DFT results

K2ZrI4Cl2 [C2/m] | r2SCAN+rVV10 shifted to the HSE06 gap | n∞: 2.04 | ε∞: 4.16 | index of refraction at 589 nm: 2.18 | birefringence in the long-wavelength limit: 0.147 | birefringence at 589 nm: 0.238 | optical absorption edge at 1 μm⁻¹ (direct transitions only): 2.90 eV
KBaPaO4 [I4mm] | r2SCAN shifted to the HSE06 gap + spin-orbit coupling | n∞: 1.84 | ε∞: 3.37 | index of refraction at 589 nm: 1.86 | birefringence in the long-wavelength limit: 0.066 | birefringence at 589 nm: 0.068 | Abbe value: 42
ScCl5 [P2/m] | r2SCAN+rVV10 shifted to the HSE06 gap | n∞: 1.78 | ε∞: 3.17 | index of refraction at 589 nm: 1.82 | birefringence in the long-wavelength limit: 0.126 | birefringence at 589 nm: 0.130 | Abbe value: 27
C7H7Br2N [P2_1/c] | r2SCAN+rVV10 shifted to the HSE06 gap | n∞: 1.82 | ε∞: 3.33 | index of refraction at 589 nm: 1.87 | birefringence in the long-wavelength limit: 0.241 | birefringence at 589 nm: 0.282 | Abbe value: 23
C14H14CdN4S2 [P2_1/c] | r2SCAN+rVV10 shifted to the HSE06 gap | n∞: 1.79 | ε∞: 3.20 | index of refraction at 589 nm: 1.83 | birefringence in the long-wavelength limit: 0.338 | birefringence at 589 nm: 0.370 | Abbe value: 25
BaCaMgBr6 [P-31c] | r2SCAN+rVV10 shifted to the HSE06 gap | n∞: 1.77 | ε∞: 3.12 | index of refraction at 589 nm: 1.80 | birefringence in the long-wavelength limit: 0.012 | birefringence at 589 nm: 0.013 | Abbe value: 34
Te2I [Pnma] | r2SCAN+rVV10 shifted to the HSE06 gap | n∞: 3.88 | ε∞: 15.1 | index of refraction at 589 nm: 5.23 | birefringence in the long-wavelength limit: 1.367 | birefringence at 589 nm: 2.847 | optical absorption edge at 1 μm⁻¹ (direct transitions only): 1.13 eV
NaLi2YBi2 [P-3m1] | r2SCAN shifted to the HSE06 gap | n∞: 3.64 | ε∞: 13.3 | index of refraction at 589 nm: 4.32 | birefringence in the long-wavelength limit: 0.005 | birefringence at 589 nm: 0.707 | optical absorption edge at 1 μm⁻¹ (direct transitions only): 1.19 eV
EuLu2Se4 [Pnma] | r2SCAN+rVV10 shifted to the HSE06 gap | n∞: 2.53 | ε∞: 6.40 | index of refraction at 589 nm: 2.57 | birefringence in the long-wavelength limit: 0.149 | birefringence at 589 nm: 0.160 | optical absorption edge at 1 μm⁻¹ (direct transitions only): 1.74 eV
FrCeTe2 [R-3m] | r2SCAN+rVV10 shifted to the HSE06 gap | n∞: 2.28 | ε∞: 5.21 | index of refraction at 589 nm: 2.43 | birefringence in the long-wavelength limit: 0.077 | birefringence at 589 nm: 0.112 | optical absorption edge at 1 μm⁻¹ (direct transitions only): 3.40 eV
NaAlSi3O8 [P-1] | r2SCAN shifted to the HSE06 gap | n∞: 1.52 | ε∞: 2.30 | index of refraction at 589 nm: 1.53 | birefringence in the long-wavelength limit: 0.005 | birefringence at 589 nm: 0.005 | Abbe value: 83 [measured: refractive index = 1.529 (albite, average index), size of the birefringence = 0.008 (albite)]
Rb3Au3Bi2 [R-3m] | r2SCAN+rVV10 shifted to the HSE06 gap | n∞: 3.20 | ε∞: 10.3 | index of refraction at 589 nm: 4.60 | birefringence in the long-wavelength limit: 0.194 | birefringence at 589 nm: 0.041 | optical absorption edge at 1 μm⁻¹ (direct transitions only): 1.69 eV